First-principles data

r2SCAN meta-GGA gives AlHf2O3 (aluminum hafnium oxide) in No. 2 a formation energy of -2.86 eV per atom.